Compound; System; Theory; Remark; Result
oxidative attack of Br2 on the In–P bond of the In(OH)2(H2O)–PH2 cluster model of InP in water; 3 additional explicit water molecules, 1 M etchant, stepwise oxidation; ωB97M-V/C-PCM//B3LYP-D4; "this method missed its lab check; no saddle was found, so a constrained structure stands in for it; in ωB97M-V/SMD it lies below a neighboring minimum, so is no barrier from that side; includes the metal's uptake of water; the metal may hold too few waters"; Gibbs energy of the second transition state relative to the separated reactants (P-Br forms, 25 °C) -180.3 kJ/mol
aqueous cleavage of the Si-P bond of SiH2(OH)-PH2 (a cluster model of phosphorus-doped silicon) by OH⁻ with N(CH3)4⁺; 3 extra explicit H2O, [preassociated etchant] = 1 M, associative mechanism; LC-ωPBE-D3(BJ)/SMD//B3LYP-D4; "this method missed its lab check; in ωB97M-V/SMD it lies below a neighboring minimum, so is no barrier from that side"; Gibbs energy of the second transition state relative to the separated reactants (Si-P breaks, 25 °C) 8.1 kJ/mol